Calculated properties

monoclinic ZrO$_2$, O$_\text{i}$ defect, charge -1, spin 1/2, about C1 symmetry, nucleus: Zr with 8 O at 2.07 to 2.36 Å, 2.21 Å from the atom with the most spin / PBEsol on HSE06 geometries (remark: this charge is never the stable one; the isotropic part is numerically unsure by about 3 MHz; the isotropic part lacks core polarization) / isotropic ⁹¹Zr hyperfine coupling a 11.1 MHz
HfZrO4 in Pc, F on O's site next to interstitial H, polar orthorhombic phase, Hf and Zr in alternate (001) planes, charge +1, spin 1/2, on the O site with 1 Hf and 2 Zr at a mean 2.11 Å, about C1 symmetry, nucleus: Zr with 6 O at 2.10 to 2.40 Å and 1 F at 2.20 Å, with the most spin / HSE06 (remark: hardly checked against measurements for such a metal; this charge is never the stable one; much of the isotropic part may be the PAW potential's error; the isotropic part is numerically unsure by about 3 MHz; the orbital term is left out, and may be large; the isotropic part lacks core polarization) / isotropic ⁹¹Zr hyperfine coupling a 81.9 MHz
zircon-type ZrSiO$_4$, V$_\text{Si}$ defect, charge -1, spin 1/2, about C1 symmetry, nucleus: Zr with 8 O at 1.98 to 2.39 Å, 3.21 Å from the atom with the most spin / r2SCAN on HSE06 geometries (remark: the state is in doubt; the isotropic part is numerically unsure by about 3 MHz; the isotropic part lacks core polarization; in a test radical the isotropic part was over 25% off the all-electron value) / isotropic ⁹¹Zr hyperfine coupling a 3.83 MHz